Q: What does r2SCAN+rVV10 give for Rb2AgPdCl6 (No. 225) (remark: the magnetic order is undecided)?
A: The maximum local magnetic moment is 0.35 μ_B, the μ0M is 0.03 T, the unsigned degree of spin polarisation at EF is 6 % and the energetic preference for ferromagnetism over the lowest-lying alternative ordering is -10 meV per magnetic atom.

Q: What does r2SCAN give for V2W2GeC3 (No. 187) (remark: the magnetic order is undecided)?
A: The maximum local magnetic moment is 0.46 μ_B, the μ0M is 0.00 T, the unsigned degree of spin polarisation at EF is 0.0 % and the energetic preference for ferromagnetism over the lowest-lying alternative ordering is -2 meV per magnetic atom.

Task: estimate the r2SCAN+rVV10 result for CoRuP (Pnma).
Answer: maximum local magnetic moment 1.02 μ_B, μ0M 0.55 T, unsigned degree of spin polarisation at EF 55 % and energetic preference for ferromagnetism over the lowest-lying alternative ordering 50.1 meV per magnetic atom

Task: estimate the PBE result for BaPr2MnS5 (I4/mcm) (remark: 4f moments left out).
Answer: maximum local magnetic moment 3.74 μ_B, μ0M 0.00 T and energetic preference for ferromagnetism over the lowest-lying alternative ordering -57 meV per magnetic atom

Q: What does r2SCAN+U give for CuNi(BO3)F (Pna21) (remark: the magnetic order is undecided)?
A: The maximum local magnetic moment is 1.72 μ_B, the μ0M is 0.17 T and the energetic preference for ferromagnetism over the lowest-lying alternative ordering is -6.1 meV per magnetic atom.

Task: estimate the r2SCAN result for Lu2MnPd2 (No. 64).
Answer: maximum local magnetic moment 3.95 μ_B, μ0M 0.00 T, unsigned degree of spin polarisation at EF 0.0 % and energetic preference for ferromagnetism over the lowest-lying alternative ordering -72.7 meV per magnetic atom

Q: What does r2SCAN+U give for ScCr(BO3)2 (No. 148) (remark: the magnetic order is undecided)?
A: The maximum local magnetic moment is 2.48 μ_B, the μ0M is 0.37 T and the energetic preference for ferromagnetism over the lowest-lying alternative ordering is 0.0 meV per magnetic atom.

Q: What does r2SCAN give for LiNiGaF6 (No. 102) (remark: the magnetic order is undecided)?
A: The maximum local magnetic moment is 1.73 μ_B, the μ0M is 0.25 T and the energetic preference for ferromagnetism over the lowest-lying alternative ordering is 0.0 meV per magnetic atom.